DFT results

compound & symmetry & system & functional & remark & result \\
\hline
In$_{3}$Al$_{2}$As$_{5}$ & #12 & - & v2-sregTM & - & density of states within about 0.4 eV of the Fermi energy 0.440 states/eV per atom \\
Ca3Au8Sn3 & P-1 & neutral Au vacancy (10-fold site), 28-atom cell & vdW-DF2 & - & density of states within about 0.4 eV of the Fermi energy 0.397 states/eV per atom \\
Ba$_{5}$V$_{5}$O$_{14}$ & #164 & yttrium on the barium site (Y$_{\mathrm{Ba}}$) (9-fold site), 1 in every 5 substituted & BLYP & - & density of states within about 0.4 eV of the Fermi energy 0.372 states/eV per atom; spin polarization near the Fermi level 57.58 %; net μ$_{spin}$ per cell 5.893 Bohr magnetons; maximum site-projected spin moment 2.046 Bohr magnetons \\
Ga$_{2}$PSb & #12 & - & DFT (r2SCAN) & - & density of states within about 0.4 eV of the Fermi energy 0.379 states/eV per atom \\
TaSn$_{3}$S$_{8}$ & #12 & - & MGGAC & - & density of states within about 0.4 eV of the Fermi energy 0.169 states/eV per atom \\
Ti4C3O & Cmmm & neutral C vacancy (site 2 of 2), 32-atom cell & DFT (PBEsol) & - & density of states within about 0.4 eV of the Fermi energy 0.330 states/eV per atom \\
BaMn2PAs & I4mm & Ga substituting for Mn, 1 in 10 & DFT (PBEsol) & doubtful: it relaxed to a cell whose proportions differ from the given one's by over 8% & density of states within about 0.4 eV of the Fermi energy 0.723 states/eV per atom; spin polarization near the Fermi level -14.30 %; net μ$_{spin}$ per cell 14.58 Bohr magnetons; maximum site-projected spin moment 2.011 Bohr magnetons \\
Nb3Se4 & P63/m & Rh substituting for Nb, 16.7% Rh & DFT (r2SCAN) & - & density of states within about 0.4 eV of the Fermi energy 0.452 states/eV per atom \\